First-principles data

PBE0 predicts that Al on Zr's site next to Mg on Zr's site in monoclinic ZrO2 (space group P21/c) (remark: the host may rearrange around Al_Zr–Mg_Zr(-1)) has a transition level ε(-1/-3) measured from the VBM of 2.36 eV.